Calculated properties

- monoclinic ordered Y₃CTe₀.₅S₁.₅ in C2/m, #12: DFT (r2SCAN) NN Y–C separation 2.46 Å, NN Y–S separation 2.65 Å, NN Y–Te separation 2.95 Å
- rhombohedral Ag₂NiCr₃Se₈ in R3̄m, #166: DFT (r2SCAN) NN Ni–Se separation 2.46 Å, NN Cr–Se separation 2.51 Å, NN Ag–Se separation 2.54 Å
- LiUTiSe4 in Imma: DFT (r2SCAN) NN Li–Se separation 2.54 Å, NN Ti–Se separation 2.64 Å, NN U–Se separation 2.83 Å
- C4H14MgN2O10P2 in P21: r²SCAN+rVV10 NN Mg–O separation 2.03 Å
- trigonal Sc₃Rh₄Ga₂ in P3̄m1, #164: DFT (r2SCAN) NN Sc–Rh separation 2.60 Å, NN Rh–Ga separation 2.67 Å
- rhombohedral Ta₆Cr₇ in R3̄m, #166: DFT (r2SCAN) dNN(Cr–Cr) 2.41 Å, dNN(Ta–Ta) 2.64 Å
- K4Ru2H7P4O18 in P21/c: DFT (r2SCAN) NN H–O separation 0.98 Å, NN P–O separation 1.49 Å, NN Ru–O separation 2.03 Å, NN K–O separation 2.73 Å
- tetragonal SrSnSb₂ in I4/mcm, #140: r²SCAN+rVV10 NN Sn–Sb separation 2.88 Å, NN Sr–Sb separation 3.51 Å
- Rb6AlSb3 in P21/m: r²SCAN+rVV10 NN Al–Sb separation 2.60 Å, dNN(Rb–Rb) 3.57 Å, NN Rb–Sb separation 3.63 Å
- β-PbAlO(BO₃): DFT (r2SCAN) NN B–O separation 1.38 Å, NN Al–O separation 1.82 Å, NN Pb–O separation 2.32 Å
- rhombohedral Nb₃Si(PO₄)₆ in R3, #146: DFT (r2SCAN) NN P–O separation 1.51 Å, NN Si–O separation 1.76 Å, NN Nb–O separation 1.94 Å
- CaLa2Mg in P4/mmm: DFT (r2SCAN) NN La–Mg separation 3.42 Å, NN Ca–La separation 3.83 Å
- trigonal LaCrUO₆ in P3̄1c, #163: r²SCAN+U NN Cr–O separation 2.00 Å, NN U–O separation 2.08 Å, NN La–O separation 2.45 Å
- monoclinic SrPtAl₁₁ in C2/m, #12: DFT (r2SCAN) dNN(Al–Al) 2.60 Å, NN Pt–Al separation 2.60 Å, NN Sr–Al separation 3.34 Å
- monoclinic KAuTe₃ in C2/c, #15: r²SCAN+rVV10 NN Au–Te separation 2.61 Å, dNN(Te–Te) 2.83 Å, NN K–Au separation 3.25 Å
- triclinic CuFeIBr₃ in P1, #1: r²SCAN+U+rVV10 NN Fe–Br separation 2.38 Å, NN Cu–Br separation 2.43 Å, NN Cu–I separation 2.55 Å
- tetragonal Y₂Sc₂CBi₂ in I4/mmm, #139: DFT (r2SCAN) NN Sc–C separation 2.27 Å, NN Y–C separation 2.51 Å, NN Sc–Bi separation 3.19 Å
- orthorhombic Ca₃B₂N₄ in Pnnm, #58: DFT (r2SCAN) NN B–N separation 1.33 Å, NN Ca–N separation 2.32 Å
- Cs2KPuBr5 in Cmc21: r²SCAN+U NN Pu–Br separation 3.01 Å, NN K–Br separation 3.09 Å, NN Cs–Br separation 3.51 Å
- tetragonal PdPtCu₂ in P4/mmm, #123: DFT (r2SCAN) NN Pd–Cu separation 2.58 Å, NN Pt–Cu separation 2.59 Å
- B2 PdAl: DFT (r2SCAN) NN Pd–Al separation 2.64 Å
- monoclinic RbNaMnCl₄ in P2₁/m, #11: r²SCAN+U+rVV10 NN Mn–Cl separation 2.33 Å, NN Na–Cl separation 2.76 Å, NN Rb–Cl separation 3.14 Å
- tetragonal La₂MgNi₃As₄ in P4̄m2, #115: DFT (r2SCAN) NN Ni–As separation 2.38 Å, NN Mg–As separation 2.59 Å, NN La–As separation 3.16 Å
- hexagonal BaSr₂Al₆ in P6/mmm, #191: DFT (r2SCAN) dNN(Al–Al) 2.57 Å, NN Sr–Al separation 3.61 Å, NN Ba–Al separation 3.63 Å
- orthorhombic KGaCl₄ in Pnma, #62: r²SCAN+rVV10 NN Ga–Cl separation 2.18 Å, NN K–Cl separation 3.18 Å
- tetragonal BaAu₂GaGe in P4/nmm, #129: DFT (r2SCAN) NN Au–Ga separation 2.64 Å, NN Au–Ge separation 2.69 Å, NN Ba–Ge separation 3.44 Å
- cubic ScRhCu₄ in F4̄3m, #216: DFT (r2SCAN) dNN(Cu–Cu) 2.40 Å, NN Rh–Cu separation 2.82 Å, NN Sc–Cu separation 2.83 Å
- monoclinic Rb₃Bi₂InS₆ in C2/m, #12: r²SCAN+rVV10 NN In–S separation 2.68 Å, NN Bi–S separation 2.84 Å, NN Rb–S separation 3.26 Å
- BaNi2Zn3 in Cmcm: DFT (r2SCAN) NN Ni–Zn separation 2.45 Å, NN Ba–Zn separation 3.21 Å
- La4Y11S22 in C2/m: DFT (r2SCAN) NN Y–S separation 2.67 Å, NN La–S separation 2.94 Å
- MnF5 in Pnma: r²SCAN+U+rVV10 NN Mn–F separation 1.69 Å
- tetragonal ordered TiNiRhGa₀.₅Al₀.₅ in P4̄m2, #115: DFT (r2SCAN) NN Rh–Al separation 2.60 Å, NN Ti–Rh separation 2.60 Å, NN Ni–Ga separation 2.61 Å, NN Ti–Ni separation 2.61 Å